Relaxed structures from a DFT study of SiH2(NEt2)2 adsorbed on bare Cu2O(111)

They can include metastable forms and reference structures, such as a clean host or a free molecule. Learned potentials proposed many of the starting structures, and made any amorphous part.

A slab (C8Cu64H22N2O32Si), relaxed in r2SCAN+rVV10 with the first 48 atoms held:
129
Lattice="11.9648 0 0 -5.9824 10.3618 0 0 0 33" pbc="T T F"
O 3.5 1.739 5
O 9.482 1.739 5
O 0.509 6.92 5
O 6.491 6.92 5
Cu -1.04 2.603 5.627
Cu 4.942 2.603 5.627
Cu -4.031 7.784 5.627
Cu 1.951 7.784 5.627
Cu 3.378 0.077 5.687
Cu 9.361 0.077 5.687
Cu 2.124 2.662 5.716
Cu 8.107 2.662 5.716
Cu 0.387 5.258 5.687
Cu 6.369 5.258 5.687
Cu -0.867 7.843 5.716
Cu 5.116 7.843 5.716
O 0.505 3.472 6.111
O 6.487 3.472 6.111
O -2.486 8.653 6.111
O 3.496 8.653 6.111
Cu -2.011 4.684 6.224
Cu 3.971 4.684 6.224
Cu -5.002 9.865 6.224
Cu 0.98 9.865 6.224
O -0.15 0.395 7.472
O 5.833 0.395 7.472
O -3.141 5.576 7.472
O 2.841 5.576 7.472
Cu 0.05 3.676 7.914
Cu 6.032 3.676 7.914
Cu -2.941 8.857 7.914
Cu 3.041 8.857 7.914
Cu 1.334 1.229 8.211
Cu 4.325 1.218 8.158
Cu 7.316 1.229 8.211
Cu 10.307 1.218 8.158
Cu -1.658 6.41 8.211
Cu 1.334 6.399 8.158
Cu 4.325 6.41 8.211
Cu 7.316 6.399 8.158
Cu 2.772 3.872 8.253
Cu 8.754 3.872 8.253
Cu -0.219 9.053 8.253
Cu 5.763 9.053 8.253
O 2.842 2.11 8.836
O 8.824 2.11 8.836
O -0.149 7.291 8.836
O 5.833 7.291 8.836
O -0.253 3.905 9.738
O -3.307 8.806 9.739
O 2.774 9.07 9.749
O 5.824 3.785 9.763
Cu 4.31 4.728 10.277
Cu -4.718 9.857 10.337
Cu 1.201 9.888 10.317
Cu 5.733 2.041 10.397
Cu -0.229 2.181 10.426
Cu 1.265 4.773 10.362
Cu 2.822 7.35 10.432
Cu -1.827 9.694 10.421
Cu 4.284 9.941 10.382
Cu -1.75 4.665 10.542
Cu -3.243 7.117 10.536
Cu 7.306 4.575 10.574
Cu 2.797 1.841 10.654
Cu 8.757 2.003 10.653
Cu 5.773 7.001 10.651
Cu -0.078 7.373 10.66
O 5.614 0.298 11.012
O -0.193 0.443 11.035
O 2.804 5.595 10.993
O 8.746 5.446 11.377
Cu 3.127 4.438 12.449
O 2.708 1.524 12.479
O 8.789 1.892 12.477
O 5.673 6.621 12.465
O 0.023 7.443 12.496
Cu 5.958 9.652 12.538
Cu -1.598 2.889 12.587
Cu 0.075 5.599 12.622
Cu 6.512 0.107 12.675
Cu 1.374 2.74 12.779
Cu -1.72 7.994 12.786
Cu -3.421 10.085 12.841
Cu 5.565 4.84 12.944
Cu 7.177 7.595 12.919
Cu 4.372 7.826 12.95
Cu 8.933 0.142 13.001
Cu 7.136 2.526 12.961
Cu 1.589 8.252 12.992
Cu 4.215 2.402 13.057
Cu -2.61 5.332 13.149
O -0.033 3.829 13.226
O -3.32 8.425 13.532
O 5.661 3.214 13.733
O 3.126 8.863 13.719
H -0.134 0.64 14.329
H 10.311 2.812 14.542
H 7.206 5.725 14.804
Si -0.609 3.894 14.923
N -2.104 5.086 15.023
H -0.887 6.778 15.115
H 8.46 3.535 15.165
H 0.352 5.031 15.211
C 0.155 0.399 15.368
H 1.246 0.364 15.408
H -2.578 7.111 15.432
C -1.772 6.403 15.638
H 5.752 9.764 15.601
C 8.697 4.451 15.712
C 7.463 5.329 15.795
N 0.1 2.8 16.072
H 6.613 4.738 16.14
H 10.451 1.475 16.18
C -0.429 1.459 16.302
H 1.836 3.928 16.252
H 2.065 2.212 16.525
H 7.592 6.18 16.465
C 1.383 3.051 16.722
H 8.998 4.139 16.721
C -1.478 6.34 17.128
H -0.238 1.165 17.34
H -0.7 5.604 17.34
H -1.123 7.314 17.468
H -2.36 6.086 17.717
C 1.286 3.283 18.226
H 0.673 4.159 18.441
H 0.842 2.429 18.741
H 2.278 3.447 18.652

A slab (C8Cu64H22N2O32Si), relaxed in r2SCAN+rVV10 with the first 48 atoms held:
129
Lattice="11.9648 0 0 -5.9824 10.3618 0 0 0 33" pbc="T T F"
O 3.5 1.739 5
O 9.482 1.739 5
O 0.509 6.92 5
O 6.491 6.92 5
Cu -1.04 2.603 5.627
Cu 4.942 2.603 5.627
Cu -4.031 7.784 5.627
Cu 1.951 7.784 5.627
Cu 3.378 0.077 5.687
Cu 9.361 0.077 5.687
Cu 2.124 2.662 5.716
Cu 8.107 2.662 5.716
Cu 0.387 5.258 5.687
Cu 6.369 5.258 5.687
Cu -0.867 7.843 5.716
Cu 5.116 7.843 5.716
O 0.505 3.472 6.111
O 6.487 3.472 6.111
O -2.486 8.653 6.111
O 3.496 8.653 6.111
Cu -2.011 4.684 6.224
Cu 3.971 4.684 6.224
Cu -5.002 9.865 6.224
Cu 0.98 9.865 6.224
O -0.15 0.395 7.472
O 5.833 0.395 7.472
O -3.141 5.576 7.472
O 2.841 5.576 7.472
Cu 0.05 3.676 7.914
Cu 6.032 3.676 7.914
Cu -2.941 8.857 7.914
Cu 3.041 8.857 7.914
Cu 1.334 1.229 8.211
Cu 4.325 1.218 8.158
Cu 7.316 1.229 8.211
Cu 10.307 1.218 8.158
Cu -1.658 6.41 8.211
Cu 1.334 6.399 8.158
Cu 4.325 6.41 8.211
Cu 7.316 6.399 8.158
Cu 2.772 3.872 8.253
Cu 8.754 3.872 8.253
Cu -0.219 9.053 8.253
Cu 5.763 9.053 8.253
O 2.842 2.11 8.836
O 8.824 2.11 8.836
O -0.149 7.291 8.836
O 5.833 7.291 8.836
O -0.301 3.575 9.742
O 5.773 3.929 9.745
O -3.251 9.133 9.731
O 2.832 8.925 9.759
Cu -1.701 4.664 10.292
Cu 4.178 4.691 10.313
Cu 1.341 9.9 10.273
Cu -1.716 10 10.333
Cu 5.828 2.206 10.418
Cu 1.174 4.461 10.442
Cu 7.29 4.802 10.36
Cu 2.723 7.182 10.387
Cu -3.186 7.403 10.406
Cu -0.261 1.893 10.568
Cu 8.733 1.855 10.65
Cu -0.228 6.994 10.649
Cu 4.306 9.734 10.562
Cu -4.739 9.87 10.588
Cu 2.924 2.144 10.664
Cu 5.935 7.294 10.67
O 5.834 0.445 10.946
O 2.616 5.45 11.036
O -3.144 5.648 10.977
O 11.7 0.225 11.428
Cu 0.032 9.59 12.384
O 8.585 1.499 12.461
O 3.068 2.226 12.495
Cu 8.972 4.482 12.461
O -0.323 6.639 12.471
O 6.035 7.281 12.519
Cu 3.657 5.45 12.621
Cu 3.215 0.377 12.696
Cu 1.314 2.817 12.715
Cu 4.295 7.833 12.837
Cu -1.616 7.889 12.835
Cu -4.371 8.233 12.763
Cu 2.576 10.022 12.783
Cu 10.142 2.408 12.893
Cu 7.323 2.755 12.919
Cu 4.596 3.159 12.909
Cu -0.466 4.848 12.865
Cu 1.214 7.545 12.922
Cu 6.056 5.503 12.992
Cu 5.37 10.359 13.266
O -2.87 9.054 13.352
O -0.3 3.168 13.497
O 2.698 8.357 13.516
O 6.097 3.837 13.664
H 1.518 0.995 14.199
H 8.668 0.625 14.855
N 5.371 10.294 15.248
H 3.406 2.833 15.286
H 5.652 8.221 15.255
H 10.79 1.948 15.365
H 3.982 8.719 15.435
Si 1.166 0.285 15.454
H 0.943 3.001 15.643
H -4.202 9.322 15.662
C 5 8.938 15.762
C 9.04 0.799 15.869
C 10.539 1.021 15.888
H 2.948 4.4 15.965
C 2.996 3.328 16.171
H 8.546 1.695 16.251
C 1.608 2.781 16.484
H 2.749 10.315 16.483
N 1.597 1.333 16.722
H 10.876 1.148 16.923
H 3.697 3.176 16.994
H 1.18 3.298 17.35
C 5.13 8.77 17.267
H 4.881 7.742 17.534
H 6.15 8.961 17.61
H 4.455 9.427 17.818
C 2.096 0.888 18.016
H -3.687 10.176 17.953
H 3.064 1.362 18.219
H 0.193 0.648 19.03
C 1.145 1.161 19.177
H 0.94 2.228 19.283
H 1.58 0.813 20.116

A slab (C8Cu64H22N2O32Si), relaxed in r2SCAN+rVV10 with the first 48 atoms held:
129
Lattice="11.9648 0 0 -5.9824 10.3618 0 0 0 33" pbc="T T F"
O 3.5 1.739 5
O 9.482 1.739 5
O 0.509 6.92 5
O 6.491 6.92 5
Cu -1.04 2.603 5.627
Cu 4.942 2.603 5.627
Cu -4.031 7.784 5.627
Cu 1.951 7.784 5.627
Cu 3.378 0.077 5.687
Cu 9.361 0.077 5.687
Cu 2.124 2.662 5.716
Cu 8.107 2.662 5.716
Cu 0.387 5.258 5.687
Cu 6.369 5.258 5.687
Cu -0.867 7.843 5.716
Cu 5.116 7.843 5.716
O 0.505 3.472 6.111
O 6.487 3.472 6.111
O -2.486 8.653 6.111
O 3.496 8.653 6.111
Cu -2.011 4.684 6.224
Cu 3.971 4.684 6.224
Cu -5.002 9.865 6.224
Cu 0.98 9.865 6.224
O -0.15 0.395 7.472
O 5.833 0.395 7.472
O -3.141 5.576 7.472
O 2.841 5.576 7.472
Cu 0.05 3.676 7.914
Cu 6.032 3.676 7.914
Cu -2.941 8.857 7.914
Cu 3.041 8.857 7.914
Cu 1.334 1.229 8.211
Cu 4.325 1.218 8.158
Cu 7.316 1.229 8.211
Cu 10.307 1.218 8.158
Cu -1.658 6.41 8.211
Cu 1.334 6.399 8.158
Cu 4.325 6.41 8.211
Cu 7.316 6.399 8.158
Cu 2.772 3.872 8.253
Cu 8.754 3.872 8.253
Cu -0.219 9.053 8.253
Cu 5.763 9.053 8.253
O 2.842 2.11 8.836
O 8.824 2.11 8.836
O -0.149 7.291 8.836
O 5.833 7.291 8.836
O 5.807 4.021 9.709
O 2.673 8.903 9.747
O -0.158 3.922 9.762
O -3.184 8.955 9.77
Cu 4.157 4.765 10.168
Cu -0.256 2.156 10.332
Cu 5.796 2.284 10.332
Cu -4.73 9.862 10.255
Cu 1.236 9.935 10.326
Cu 7.341 4.792 10.435
Cu 4.167 9.813 10.38
Cu -1.724 9.94 10.354
Cu -1.685 4.698 10.534
Cu 1.377 4.67 10.574
Cu 2.783 7.226 10.553
Cu -3.164 7.268 10.565
Cu 8.746 1.98 10.657
Cu 3.001 2.26 10.678
Cu -0.219 7.104 10.66
Cu 5.878 7.487 10.654
O 11.674 0.38 10.868
O 5.73 0.552 10.928
O 2.866 5.544 11.339
O -3.166 5.562 11.31
Cu 0.753 0.597 12.437
Cu 7.143 3.053 12.436
O 5.952 7.986 12.417
O 8.62 1.898 12.488
O 3.181 2.273 12.534
Cu 4.324 5.15 12.475
O -0.313 6.935 12.497
Cu -0.047 9.988 12.559
Cu 10.304 2.674 12.716
Cu -0.252 5.119 12.8
Cu 4.183 8.389 12.79
Cu 8.464 0.098 12.859
Cu 1.448 2.849 12.87
Cu 1.166 7.934 12.939
Cu -1.622 8.153 12.952
Cu -4.396 8.677 12.963
Cu 3.128 0.51 13.061
Cu 8.508 5.223 13.123
O 5.889 4.304 13.158
O -0.164 3.425 13.421
O 2.602 8.797 13.566
Cu 5.964 6.712 13.734
O -2.854 9.201 13.744
Cu 3.823 3.148 14.017
H 8.626 2.821 14.842
Si 6.235 4.36 14.789
H 3.713 5.907 14.844
H -1.668 6.406 14.861
N 8.078 4.837 15.007
H 6.548 2.927 15.105
H 5.963 5.966 15.093
H -2.008 3.888 15.218
H 1.77 4.354 15.309
H 7.853 6.891 15.382
C 8.91 3.678 15.455
N 4.51 4.108 15.564
C 3.661 5.315 15.766
C 8.394 6.049 15.822
C -2.094 6.393 15.871
C 2.205 5.013 16.068
H 1.639 5.947 16.061
H -1.967 7.39 16.295
H 5.16 2.388 16.542
H -1.512 5.686 16.465
H 4.092 5.946 16.552
C 4.516 3.239 16.769
H 8.006 5.924 16.841
H 3.51 2.839 16.922
C 8.762 3.314 16.923
H 2.067 4.545 17.045
H 9.366 2.428 17.131
H 7.726 3.073 17.168
H 9.1 4.107 17.592
H 5.959 4.435 17.863
C 5.001 3.936 18.033
H 4.293 4.684 18.392
H 5.143 3.203 18.829

A slab (C8Cu64H22N2O32Si), relaxed in r2SCAN+rVV10 with the first 48 atoms held:
129
Lattice="11.9648 0 0 -5.9824 10.3618 0 0 0 33" pbc="T T F"
O 3.5 1.739 5
O 9.482 1.739 5
O 0.509 6.92 5
O 6.491 6.92 5
Cu -1.04 2.603 5.627
Cu 4.942 2.603 5.627
Cu -4.031 7.784 5.627
Cu 1.951 7.784 5.627
Cu 3.378 0.077 5.687
Cu 9.361 0.077 5.687
Cu 2.124 2.662 5.716
Cu 8.107 2.662 5.716
Cu 0.387 5.258 5.687
Cu 6.369 5.258 5.687
Cu -0.867 7.843 5.716
Cu 5.116 7.843 5.716
O 0.505 3.472 6.111
O 6.487 3.472 6.111
O -2.486 8.653 6.111
O 3.496 8.653 6.111
Cu -2.011 4.684 6.224
Cu 3.971 4.684 6.224
Cu -5.002 9.865 6.224
Cu 0.98 9.865 6.224
O -0.15 0.395 7.472
O 5.833 0.395 7.472
O -3.141 5.576 7.472
O 2.841 5.576 7.472
Cu 0.05 3.676 7.914
Cu 6.032 3.676 7.914
Cu -2.941 8.857 7.914
Cu 3.041 8.857 7.914
Cu 1.334 1.229 8.211
Cu 4.325 1.218 8.158
Cu 7.316 1.229 8.211
Cu 10.307 1.218 8.158
Cu -1.658 6.41 8.211
Cu 1.334 6.399 8.158
Cu 4.325 6.41 8.211
Cu 7.316 6.399 8.158
Cu 2.772 3.872 8.253
Cu 8.754 3.872 8.253
Cu -0.219 9.053 8.253
Cu 5.763 9.053 8.253
O 2.842 2.11 8.836
O 8.824 2.11 8.836
O -0.149 7.291 8.836
O 5.833 7.291 8.836
O 5.719 3.936 9.728
O 2.672 8.748 9.739
O -3.221 9.096 9.745
O -0.12 3.765 9.767
Cu -1.639 4.721 10.256
Cu 7.246 4.81 10.325
Cu 1.274 9.836 10.297
Cu -4.814 9.859 10.312
Cu -0.257 2.013 10.378
Cu 5.786 2.207 10.4
Cu -3.174 7.371 10.419
Cu 4.146 9.646 10.419
Cu -1.704 9.971 10.355
Cu 8.754 1.794 10.648
Cu 1.35 4.553 10.621
Cu 4.241 4.699 10.567
Cu -0.277 7.034 10.649
Cu 2.733 7.071 10.568
Cu 2.944 2.114 10.671
Cu 5.872 7.315 10.665
O -3.156 5.606 10.934
O 11.569 0.27 11.012
O 5.811 0.456 10.973
O 2.774 5.424 11.462
Cu 8.99 4.339 12.327
O 8.677 1.4 12.464
O 3.071 2.09 12.519
O -0.487 6.68 12.456
O 5.949 7.366 12.502
Cu -0.063 9.654 12.458
Cu 0.634 0.286 12.604
Cu -0.533 4.835 12.747
Cu 6.048 5.522 12.732
Cu 1.326 2.634 12.818
Cu 7.386 2.647 12.83
Cu 4.645 3.035 12.751
Cu 4.192 7.884 12.785
Cu 10.212 2.325 12.902
Cu 1.061 7.585 12.918
Cu -1.749 7.94 12.9
Cu -4.493 8.318 12.915
Cu 2.491 9.984 12.872
Cu 3.031 0.309 12.982
Cu 3.381 5.328 13.272
O 6.162 3.828 13.368
O -0.278 3.179 13.46
O 2.587 8.312 13.537
O -2.99 9.004 13.654
H 1.087 5.58 14.192
H 5.608 6.825 14.9
H -1.515 5.949 15.161
H 3.926 3.199 15.275
N 3.395 5.221 15.281
H 1.587 3.394 15.381
Si 1.626 4.872 15.382
H 3.146 7.297 15.405
H 5.271 4.283 15.491
H 0.484 7.351 15.723
C 4.242 4.105 15.801
C 3.722 6.533 15.932
C 5.196 6.89 15.91
H -1.975 7.487 15.91
C -1.47 6.533 16.086
H 5.318 7.919 16.252
C -0.019 6.756 16.494
H 5.793 6.248 16.558
N 0.73 5.508 16.682
H -2.029 5.99 16.85
H 3.361 6.511 16.967
C 4.147 3.884 17.301
H 0.032 7.353 17.411
H 4.769 3.03 17.576
H 3.124 3.66 17.614
H 0.812 3.755 17.795
H 4.496 4.745 17.872
C 0.463 4.785 17.918
H -0.62 4.716 18.076
H 2.204 5.433 19.035
C 1.119 5.405 19.146
H 0.771 6.426 19.31
H 0.88 4.827 20.041

A slab (C8Cu64H22N2O32Si), relaxed in r2SCAN+rVV10 with the first 48 atoms held:
129
Lattice="11.9648 0 0 -5.9824 10.3618 0 0 0 33" pbc="T T F"
O 3.5 1.739 5
O 9.482 1.739 5
O 0.509 6.92 5
O 6.491 6.92 5
Cu -1.04 2.603 5.627
Cu 4.942 2.603 5.627
Cu -4.031 7.784 5.627
Cu 1.951 7.784 5.627
Cu 3.378 0.077 5.687
Cu 9.361 0.077 5.687
Cu 2.124 2.662 5.716
Cu 8.107 2.662 5.716
Cu 0.387 5.258 5.687
Cu 6.369 5.258 5.687
Cu -0.867 7.843 5.716
Cu 5.116 7.843 5.716
O 0.505 3.472 6.111
O 6.487 3.472 6.111
O -2.486 8.653 6.111
O 3.496 8.653 6.111
Cu -2.011 4.684 6.224
Cu 3.971 4.684 6.224
Cu -5.002 9.865 6.224
Cu 0.98 9.865 6.224
O -0.15 0.395 7.472
O 5.833 0.395 7.472
O -3.141 5.576 7.472
O 2.841 5.576 7.472
Cu 0.05 3.676 7.914
Cu 6.032 3.676 7.914
Cu -2.941 8.857 7.914
Cu 3.041 8.857 7.914
Cu 1.334 1.229 8.211
Cu 4.325 1.218 8.158
Cu 7.316 1.229 8.211
Cu 10.307 1.218 8.158
Cu -1.658 6.41 8.211
Cu 1.334 6.399 8.158
Cu 4.325 6.41 8.211
Cu 7.316 6.399 8.158
Cu 2.772 3.872 8.253
Cu 8.754 3.872 8.253
Cu -0.219 9.053 8.253
Cu 5.763 9.053 8.253
O 2.842 2.11 8.836
O 8.824 2.11 8.836
O -0.149 7.291 8.836
O 5.833 7.291 8.836
O -0.347 3.979 9.736
O -3.364 8.9 9.736
O 2.833 9.095 9.744
O 5.824 3.764 9.759
Cu 5.767 2 10.331
Cu 4.329 4.67 10.314
Cu 2.813 7.355 10.325
Cu -1.812 9.747 10.292
Cu 4.314 10.023 10.339
Cu -0.319 2.267 10.414
Cu 1.216 4.761 10.358
Cu 1.286 9.819 10.442
Cu -4.763 9.922 10.406
Cu -1.843 4.745 10.512
Cu 8.504 1.96 10.624
Cu 7.25 4.646 10.551
Cu -3.305 7.243 10.592
Cu 2.522 2.106 10.663
Cu 5.812 7.129 10.655
Cu -0.286 7.398 10.671
O 2.817 5.587 10.795
O 5.687 0.246 10.937
O -0.206 0.557 11.063
O 8.67 5.539 11.356
Cu 4.644 0.758 12.421
O 8.24 1.812 12.432
O 2.089 2.189 12.469
O 5.742 6.979 12.487
O -0.375 7.629 12.491
Cu 9.881 2.631 12.675
Cu 2.715 5.619 12.696
Cu 5.299 10.048 12.678
Cu 6.637 2.679 12.812
Cu 1.329 8.307 12.809
Cu -1.96 8.528 12.834
Cu 8.727 0.099 12.887
Cu 5.382 5.213 12.872
Cu 7.077 8.211 12.869
Cu 2.305 0.434 12.968
Cu 3.714 2.9 12.985
Cu 1.179 3.817 12.958
Cu 4.237 7.892 12.982
Cu 8.787 5.017 13.116
Cu 0.409 6.074 13.301
O -0.708 3.457 13.587
O 5.266 3.57 13.608
O 2.864 8.828 13.638
O -3.504 9.116 13.594
H 1.696 5.191 13.897
H -0.647 5.879 14.718
H 6.96 6.299 14.666
H 11.178 1.301 14.927
Si -1.037 4.405 14.852
H 8.829 2.596 15.004
N 9.144 4.671 15.009
H 7.361 3.537 15.167
H 1.326 2.607 15.323
H -2.62 6.738 15.324
C 8.398 3.467 15.511
C 7.298 6.233 15.706
H 0.408 0.383 15.844
C -3.188 5.913 15.764
C -0.251 1.254 15.881
C 0.563 2.518 16.112
N -0.25 3.741 16.206
H 6.682 5.485 16.207
H 7.116 7.202 16.174
H 1.479 5.915 16.449
H 10.979 1.103 16.675
H -2.869 5.814 16.807
C 8.444 3.259 17.016
H 1.111 2.423 17.054
H 7.966 2.305 17.246
H 2.195 4.515 17.244
C 1.399 5.258 17.317
H 9.47 3.222 17.381
C 0.029 4.59 17.362
H -0.746 5.363 17.42
H 7.902 4.034 17.559
H 1.571 5.851 18.217
H -0.072 3.993 18.277

The free adsorbate (C8H22N2Si), relaxed in r2SCAN+rVV10:
33
C8H22N2Si
Si 0.149 0.047 -1.433
H 1.141 0.92 -2.109
H -0.675 -0.798 -2.334
C 2.322 -0.686 1.625
C 2.339 -0.709 0.1
N 1.07 -1.077 -0.514
C 0.516 -2.366 -0.124
C 1.431 -3.544 -0.434
H 1.529 -0.034 1.997
H 2.158 -1.682 2.041
H 3.277 -0.323 2.009
H 2.612 0.282 -0.273
H 3.133 -1.387 -0.238
H 0.258 -2.379 0.945
H -0.426 -2.496 -0.664
H 2.354 -3.504 0.147
H 1.696 -3.555 -1.493
H 0.931 -4.483 -0.191
C -0.49 2.594 1.289
C -0.564 2.454 -0.228
N -0.961 1.133 -0.696
C -2.269 0.661 -0.26
C -3.418 1.568 -0.681
H 0.198 1.861 1.714
H -1.466 2.449 1.756
H -0.141 3.592 1.562
H -1.25 3.213 -0.626
H 0.415 2.677 -0.66
H -2.422 -0.331 -0.697
H -2.299 0.519 0.83
H -3.366 2.542 -0.193
H -3.405 1.727 -1.76
H -4.373 1.116 -0.408

A slab (C8Cu64H22N2O32Si), relaxed in r2SCAN+rVV10 with the first 48 atoms held:
129
Lattice="11.9648 0 0 -5.9824 10.3618 0 0 0 33" pbc="T T F"
O 3.5 1.739 5
O 9.482 1.739 5
O 0.509 6.92 5
O 6.491 6.92 5
Cu -1.04 2.603 5.627
Cu 4.942 2.603 5.627
Cu -4.031 7.784 5.627
Cu 1.951 7.784 5.627
Cu 3.378 0.077 5.687
Cu 9.361 0.077 5.687
Cu 2.124 2.662 5.716
Cu 8.107 2.662 5.716
Cu 0.387 5.258 5.687
Cu 6.369 5.258 5.687
Cu -0.867 7.843 5.716
Cu 5.116 7.843 5.716
O 0.505 3.472 6.111
O 6.487 3.472 6.111
O -2.486 8.653 6.111
O 3.496 8.653 6.111
Cu -2.011 4.684 6.224
Cu 3.971 4.684 6.224
Cu -5.002 9.865 6.224
Cu 0.98 9.865 6.224
O -0.15 0.395 7.472
O 5.833 0.395 7.472
O -3.141 5.576 7.472
O 2.841 5.576 7.472
Cu 0.05 3.676 7.914
Cu 6.032 3.676 7.914
Cu -2.941 8.857 7.914
Cu 3.041 8.857 7.914
Cu 1.334 1.229 8.211
Cu 4.325 1.218 8.158
Cu 7.316 1.229 8.211
Cu 10.307 1.218 8.158
Cu -1.658 6.41 8.211
Cu 1.334 6.399 8.158
Cu 4.325 6.41 8.211
Cu 7.316 6.399 8.158
Cu 2.772 3.872 8.253
Cu 8.754 3.872 8.253
Cu -0.219 9.053 8.253
Cu 5.763 9.053 8.253
O 2.842 2.11 8.836
O 8.824 2.11 8.836
O -0.149 7.291 8.836
O 5.833 7.291 8.836
O -0.232 3.995 9.728
O -3.287 8.852 9.749
O 5.81 3.827 9.761
O 2.785 8.997 9.761
Cu -4.702 9.903 10.329
Cu 1.229 9.87 10.299
Cu 4.283 9.928 10.347
Cu 5.741 2.083 10.386
Cu -0.185 2.253 10.366
Cu 4.298 4.683 10.422
Cu 1.295 4.801 10.418
Cu -1.808 9.762 10.418
Cu -1.738 4.756 10.516
Cu 2.831 7.287 10.487
Cu 7.302 4.617 10.556
Cu -3.24 7.177 10.577
Cu -0.144 7.493 10.645
Cu 2.82 1.925 10.653
Cu 8.862 1.998 10.66
Cu 5.799 7.06 10.652
O -0.203 0.503 10.941
O 5.664 0.339 10.986
O 2.822 5.556 11.149
O 8.739 5.483 11.37
O 2.767 1.797 12.488
O 9.016 1.907 12.494
Cu -1.423 2.948 12.532
O 5.747 6.793 12.478
O -0.106 7.713 12.469
Cu 5.894 9.823 12.515
Cu 6.654 0.309 12.605
Cu -0.064 5.868 12.604
Cu 1.393 2.981 12.696
Cu -1.825 8.247 12.834
Cu 2.515 0.017 12.896
Cu 4.355 2.632 12.914
Cu 7.369 2.646 12.897
Cu 3.185 4.904 12.904
Cu 5.771 5.003 12.901
Cu 9.067 0.152 13.028
Cu 7.189 7.834 12.952
Cu 4.391 7.929 12.974
Cu 1.518 8.383 12.977
O -0.029 4.066 13.156
Cu -2.777 5.141 13.156
O 5.863 3.344 13.605
O -3.379 8.732 13.618
O 3.073 8.864 13.755
H 2.438 5.86 14.345
H -0.122 5.787 14.764
Si -0.42 4.281 14.876
H -0.848 2.825 14.983
H 9.032 2.815 15.007
H 3.48 4.469 14.984
N -2.28 4.799 15.015
H 7.514 6.432 14.983
C 2.949 5.404 15.227
H -1.929 6.855 15.22
H 7.775 3.965 15.423
C 8.829 3.72 15.585
H 3.692 6.134 15.557
H 0.935 1.988 15.697
C -2.466 6.078 15.766
N 0.956 4.056 15.93
C 8.048 6.492 15.939
H 2.524 2.659 16.002
C 1.466 2.737 16.292
C 1.854 5.142 16.278
H -3.966 7.528 16.273
H 1.284 6.064 16.407
H 7.514 5.867 16.656
H -1.986 5.997 16.75
C 9.091 3.435 17.055
H -1.816 3.223 17.225
H 2.34 4.931 17.236
H 8.517 2.56 17.364
H 8.802 4.266 17.7
C 1.315 2.4 17.77
H 1.748 1.422 17.989
H 0.26 2.377 18.049
H 1.814 3.135 18.405

A slab (C8Cu64H22N2O32Si), relaxed in r2SCAN+rVV10 with the first 48 atoms held:
129
Lattice="11.9648 0 0 -5.9824 10.3618 0 0 0 33" pbc="T T F"
O 3.5 1.739 5
O 9.482 1.739 5
O 0.509 6.92 5
O 6.491 6.92 5
Cu -1.04 2.603 5.627
Cu 4.942 2.603 5.627
Cu -4.031 7.784 5.627
Cu 1.951 7.784 5.627
Cu 3.378 0.077 5.687
Cu 9.361 0.077 5.687
Cu 2.124 2.662 5.716
Cu 8.107 2.662 5.716
Cu 0.387 5.258 5.687
Cu 6.369 5.258 5.687
Cu -0.867 7.843 5.716
Cu 5.116 7.843 5.716
O 0.505 3.472 6.111
O 6.487 3.472 6.111
O -2.486 8.653 6.111
O 3.496 8.653 6.111
Cu -2.011 4.684 6.224
Cu 3.971 4.684 6.224
Cu -5.002 9.865 6.224
Cu 0.98 9.865 6.224
O -0.15 0.395 7.472
O 5.833 0.395 7.472
O -3.141 5.576 7.472
O 2.841 5.576 7.472
Cu 0.05 3.676 7.914
Cu 6.032 3.676 7.914
Cu -2.941 8.857 7.914
Cu 3.041 8.857 7.914
Cu 1.334 1.229 8.211
Cu 4.325 1.218 8.158
Cu 7.316 1.229 8.211
Cu 10.307 1.218 8.158
Cu -1.658 6.41 8.211
Cu 1.334 6.399 8.158
Cu 4.325 6.41 8.211
Cu 7.316 6.399 8.158
Cu 2.772 3.872 8.253
Cu 8.754 3.872 8.253
Cu -0.219 9.053 8.253
Cu 5.763 9.053 8.253
O 2.842 2.11 8.836
O 8.824 2.11 8.836
O -0.149 7.291 8.836
O 5.833 7.291 8.836
O -0.232 3.997 9.727
O -3.289 8.854 9.749
O 5.809 3.826 9.761
O 2.783 8.99 9.762
Cu -4.705 9.903 10.332
Cu 1.229 9.867 10.298
Cu 4.279 9.924 10.345
Cu 5.74 2.082 10.387
Cu -0.188 2.254 10.365
Cu 4.299 4.678 10.428
Cu 1.297 4.797 10.42
Cu -1.81 9.763 10.417
Cu -1.742 4.756 10.511
Cu 2.83 7.28 10.49
Cu 7.3 4.618 10.554
Cu -3.242 7.179 10.578
Cu -0.147 7.496 10.645
Cu 2.815 1.928 10.652
Cu 8.856 1.99 10.659
Cu 5.797 7.062 10.652
O -0.209 0.502 10.939
O 5.665 0.337 10.986
O 2.824 5.549 11.158
O 8.737 5.484 11.368
O 2.754 1.808 12.487
O 9.007 1.893 12.493
Cu -1.437 2.942 12.525
O 5.747 6.798 12.478
O -0.112 7.716 12.47
Cu 5.878 9.825 12.516
Cu 6.652 0.3 12.606
Cu -0.07 5.875 12.605
Cu 1.377 2.993 12.678
Cu -1.831 8.254 12.836
Cu 2.506 0.026 12.893
Cu 4.346 2.641 12.901
Cu 7.362 2.64 12.893
Cu 3.164 4.934 12.928
Cu 5.767 5.007 12.897
Cu 9.065 0.139 13.034
Cu 7.186 7.843 12.952
Cu 4.386 7.923 12.984
Cu 1.513 8.376 12.987
O -0.049 4.074 13.143
Cu -2.787 5.134 13.155
O 5.857 3.345 13.595
O -3.384 8.743 13.619
O 3.068 8.854 13.768
H 2.423 5.854 14.392
H -0.115 5.757 14.805
H -0.882 2.8 14.94
Si -0.432 4.254 14.865
H 3.471 4.425 14.944
H 9.008 2.807 15.001
N -2.29 4.786 15.012
H 7.515 6.434 14.984
C 2.943 5.349 15.242
H -1.924 6.839 15.221
H 7.761 3.964 15.426
H 0.936 1.917 15.538
C 8.814 3.711 15.582
H 3.693 6.056 15.602
C -2.467 6.064 15.766
H 2.519 2.569 15.906
N 0.954 3.97 15.895
C 8.051 6.487 15.94
C 1.456 2.63 16.185
C 1.86 5.031 16.29
H -3.956 7.523 16.278
H 1.296 5.946 16.477
H 7.513 5.864 16.656
H -1.986 5.978 16.749
C 9.082 3.421 17.051
H -1.825 3.208 17.216
H 2.358 4.766 17.228
H 8.508 2.546 17.359
C 1.282 2.204 17.637
H 8.797 4.25 17.7
H 1.717 1.216 17.804
H 0.222 2.159 17.894
H 1.765 2.903 18.323
